Compound; Symmetry; Case; Method; Remark; Result
pseudomorphic Si0.5Ge0.5 on Si(001); -; "Ge atom (bonded to 3 Si at 2.40 to 2.49 Å; 2.1 Å from the defect's centre; 7.8 Å into the Si0.5Ge0.5 from the other interface) at a Si vacancy (charge -1; spin moment 1 μB; 7.7 Å into the Si0.5Ge0.5 from the interface) in a stack"; r2SCAN ΔSCF on HSE06 geometries; "atoms' shifts narrowly missed their lab check; one small model of the interface; the mean of any spin-split line"; Ge 2p CLS vs. the same atom with the defect absent -0.86 eV
SiO₂ film on a relaxed Si₀.₇₅Ge₀.₂₅(001) substrate; -; "Ge atom (bonded to 2 Si at 2.40 to 2.45 Å and 1 Ge at 2.48 Å; 0.0 Å from the defect's centre; 1.0 Å into the Si0.75Ge0.25 from the interface) at a Ge dangling bond (backed by two Si and one Ge) (charge -1; 1.0 Å into the Si0.75Ge0.25 from the interface) in a stack"; r2SCAN ΔSCF on HSE06 geometries; "atoms' shifts narrowly missed their lab check; one small model of the interface; the alloy is an ordered stand-in"; Ge 2p BE shift (reference: mean line position inside defect-free Si₀.₇₅Ge₀.₂₅) -1.49 eV
disilicon dinitride oxide (Si₂N₂O); Cmc2₁; Ge replacing Si (Ge(Si)), charge -2, atom: Ge with 1 O at 1.83 Å and 2 N at 2.03 to 2.04 Å, part of the defect; PBEsol ΔSCF on r2SCAN geometries; "such values missed their lab check; metastable, as the same atoms form a lower defect"; ΔE_B(Ge 2p) relative to Ge_Si (q = 0) -3.08 eV
GeO₂-covered Ge(001); -; "Ge atom (bonded to 4 Ge at 2.45 to 2.46 Å; 8.4 Å into the Ge from the interface) in a stack"; PBEsol ΔSCF on HSE06 geometries; "atoms' shifts narrowly missed their lab check; one small model of the interface"; "Ge 2p core-level shift with respect to the mean binding energy in the germanium interior 0.01 eV; initial-state Ge 2p CLS (vs. Ge interior average) 0.01 eV; electronic relaxation contribution to the Ge 2p BE shift from the average over interior atoms of the germanium layer 0.00 eV"
germanium (Ge); -; Ag substitutional (Ag(Ge)), at the measured lattice, charge +1, atom: Ge with 4 Ge at 2.45 to 2.48 Å, 4.0 Å from the defect; PBEsol ΔSCF on r2SCAN geometries; "such values missed their lab check; the ground state's spin is unsure; one k-point can split like atoms by about 0.3 eV; less sure, as charge may have moved towards the hole"; Ge 2p core-level shift relative to the perfect crystal 0.07 eV
hexagonal germanium dioxide; -; Hf replacing Ge (Hf(Ge)), charge 0, atom: Ge with 4 O at 1.73 to 1.76 Å, 3.3 Å from the defect; HSE06 ΔSCF on r2SCAN geometries; such values missed their lab check; Ge 2p core-level shift relative to the perfect crystal -0.20 eV